Computed values

[WC] hexagonal ordered Sn0.5Ge0.5 (space group No. 187), uniaxial strain ∥ [0001]: -1%: calculated band gap Eg = 0.00 eV
[DFT-r2SCAN] rhombohedral FrFeF6 (space group No. 166) (remark: doubtful: two programs disagree under PBEsol): V/N = 18.1 Å^3/atom
[DFT-PBEsol] rhombohedral ordered Cd0.5Zn0.5S (space group No. 160), sheared by +1.5% between the [0001] and [11-20] axes: avg. NN distance rNN = 2.385 Å, smallest first-neighbour distance of sulfur = 2.310 Å, longest center-to-vertex distance in the S coordination polyhedron = 2.509 Å
[DFT-PBEsol] rhombohedral Pb4SnSe2Te3 (space group No. 160), (0001) biaxial strain, ε = -4.5%: calculated band gap Eg = 0.00 eV
[rev-vdW-DF2] Mo4AlSiN2 (space group P-6m2): density of states N(E) averaged over approximately EF ± 0.2 eV = 0.928 states/eV per atom
[DFT-PBEsol] LiY2RuO6 (space group P21/c) (remark: not the ground state): net magnetic moment μ = 0.30 μB/atom
[DFT-r2SCAN] monoclinic Rb3NaAuICl2 (space group No. 6): ΔHf = -1.55 eV atom⁻¹
[DFT-PBEsol] orthorhombic RuPtO4 (space group No. 65), (001) biaxial strain, ε = -1.2% (remark: without LO-TO splitting): highest Γ-point phonon frequency = 754 1/cm
[DFT-r2SCAN] YNiSi2 (space group Amm2): lowest Γ-point phonon frequency excluding acoustic modes (imaginary reported as negative) = 18.51 1/cm
[PET-OMAD-S (machine-learned potential)] monoclinic Sn2Ge3C (space group No. 8): V/N = 21.8 Å^3/atom
[DFT-PBEsol] ScPdAg (space group Cmcm): Debye characteristic temperature from elastic data = 279.8 K
[DFT-HSE06] hexagonal LaAg2Al3 (space group No. 191): calculated band gap Eg = 0.00 eV
[DFT-r2SCAN] orthorhombic TiRh5 (space group No. 65), uniaxial strain ∥ [001]: -2%: lowest Γ-point phonon frequency excluding acoustic modes (imaginary reported as negative) = 130.9 1/cm
[DFT-PBEsol] orthorhombic ordered Ti1.5Hf0.5CN (space group No. 65) (remark: without LO-TO splitting): highest Γ-point phonon frequency = 744 1/cm
[DFT-HSE06] cubic Sc6Sn2N (space group No. 225): V/N = 20.0 Å^3/atom
[DFT-r2SCAN] rhombohedral GdScO2 (space group No. 166), under 4 GPa: lowest Γ-point phonon frequency excluding acoustic modes (imaginary reported as negative) = 108.8 1/cm